| Compound | Space group | System | Method | Remark | Energy of formation [eV] |
|---|---|---|---|---|---|
| Nb5S2 | P-1 | neutral Nb vacancy defect (4-fold site), 28-atom cell, S-rich | DFT-PBEsol | - | 0.9 |
| Mg3ZrPd4 | P4/mmm | neutral Mg vacancy (14-fold site), 32-atom cell, from the pure elements | DFT-PBEsol | - | 2.3 |
| ordered Ta2.5Nb0.5Rh | P-4m2 | neutral Ta vacancy defect (site 2 of 2), 32-atom cell, from the pure elements | DFT-HSE06 | doubtful: it includes the strain energy of another functional's geometry | 3.8 |
| Ga6Te3Se2S | Cm | neutral Ga vacancy defect (site 2 of 6), 36-atom cell, from the pure elements | r2SCAN+D3(BJ) | - | 2.4 |
| Cu3AsSe4 | Pmn21 | neutral interstitial Se, 32-atom cell, from the pure elements | DFT-r2SCAN | - | 1.7 |
| SnSi6 | C2/m | neutral antisite Sn on the Si sublattice (site 5 of 6), 42-atom cell, Sn-rich | DFT-HSE06 | doubtful: it includes the strain energy of another functional's geometry | 0.5 |
| bismuth | P63/mmc | neutral interstitial Bi, 32-atom cell, from the pure elements | PBEsol+D3 | doubtful: it includes the strain energy of another functional's geometry | 0.4 |
| RuPdZnGa | F-43m | neutral antisite Zn on the Ga sublattice, 32-atom cell, from the pure elements | SG4 | doubtful: it includes the strain energy of another functional's geometry | 0.8 |
| Pb7S5Se2 | I4/mmm | neutral Pb-on-Se antisite, 28-atom cell, from the pure elements | MS-PBEl | doubtful: it includes the strain energy of another functional's geometry | 2.1 |
| In6P4AsSb | C2 | neutral O interstitial, 36-atom cell, from the pure elements | DFT-PBEsol | - | -1.5 |
| InGa3AlSb5 | P1 | neutral Sb vacancy defect (next to 2 Ga and 2 In), 30-atom cell, from the pure elements | DFT-HSE06 | doubtful: it includes the strain energy of another functional's geometry | 2.8 |
| In7P3As4 | R3m | neutral In vacancy defect (site 4 of 7), 42-atom cell, from the pure elements | MACE-MPA-0 (machine-learned potential) | - | 2.5 |